Computed values

crystal & symmetry & theory & theoretical bandgap energy [eV] \\
\hline
Cs$_{2}$HfO$_{3}$ & Cmcm, No. 63 & r2SCANh & 5.37 \\
Mg$_{4}$CdTe$_{5}$ & I$\bar{4}$m2, No. 119 & HSE & 2.78 \\